Calculated properties

PBEsol (partly with r²SCAN force constants) + T-matrix and Boltzmann transport run on ZnInGaO4 (R3m), Ce on Zn's site, ordered model, charge +2, no free-carrier scattering, 1e20 defects/cm³ (remark: the same calculation in r2SCAN missed its lab check on dopants that give free carriers; the defect's scattering is probably a little low; the real, disordered material conducts heat much less well) finished: average defect scattering rate of 0.5 THz phonons from the force-constant difference alone = 0.25 ns⁻¹, average defect scattering rate of 1 THz phonons from the force-constant difference alone = 4.8 ns⁻¹, average defect scattering rate of 1.5 THz phonons from the force-constant difference alone = 46 ns⁻¹, average defect scattering rate of 2 THz phonons from the force-constant difference alone = 120 ns⁻¹, average defect scattering rate of 3 THz phonons from the force-constant difference alone = 76 ns⁻¹, average defect scattering rate of 4 THz phonons from the force-constant difference alone = 42 ns⁻¹